Computed values

formula  space group  system  theory  lattice thermal conductivity along the a axis within a single 100 nm grain [W m-1 K-1]  b-axis lattice thermal conductivity of a single 100 nm grain [W m-1 K-1]  c-axis lattice thermal conductivity of a single 100 nm grain [W m-1 K-1]
Mg2VO3  No. 164  absolute temperature 300 K  r²SCAN+U  24  24  13
La6MgGe2S14  No. 143  absolute temperature 300 K  r²SCAN  1.2  1.2  1.6
xenotime ytterbium orthophosphate  -  absolute temperature 300 K  r²SCAN  6.6  6.6  8.7
MgTe2O5  Pbcn  at 300 K  r²SCAN  2.2  1.8  1.9
CoSbS (cobalt antimony sulfide)  No. 61  absolute temperature 600 K  r²SCAN  4.8  5.4  3.6
Zn(OH)F  Pnma  at 300 K  r²SCAN  2.9  4.5  2.2
pyroxene NaGe2VO6  -  absolute temperature 600 K  r²SCAN+U  2.0  2.2  3.0
Ba2SnO2Se2  I4/mmm  at 300 K  r²SCAN  3.7  3.7  0.70
Ga4TiO8  No. 12  absolute temperature 600 K  r²SCAN  2.2  6.7  2.8
La2FeSbO7  No. 74  absolute temperature 300 K  r²SCAN+U  2.1  2.4  2.1
ZnScGaO4  R3m  at 300 K  r²SCAN  10  10  4.0
RbV5S8  No. 8  absolute temperature 600 K  r²SCAN  1.1  2.8  1.0